Fe2Ni3Pd4 [C2/m] by PBEsol -> density 10.41 g/cm³, mean distance to the nearest neighbour 2.539 Å, lattice constant a 8.166 Å, lattice constant b 3.741 Å, lattice constant c 7.781 Å, β of the conventional cell 106.8 °
CuPdTi2 [Pm] by MACE-MPA-0 (machine-learned potential) -> shear modulus (Hill average) 31.81 GPa, Young's modulus (Hill average) 88.49 GPa, Poisson's ratio (Hill average) 0.391, longitudinal speed of sound in a polycrystal 4.919 km/s, transverse speed of sound in a polycrystal 2.080 km/s, elastic Debye temperature 283.9 K